With PBEsol, we obtain for Ni$_{2}$PdIn$_{3}$ (space group #65) (+3% equibiaxial strain in (001)) a density of electronic states g(E) within roughly 0.2 eV on either side of the Fermi level of 0.541 states/eV per atom, a ΔE vs. the undeformed cell of 22.27 meV per atom and a mean in-plane stress (negative in compression) of 6.049 GPa.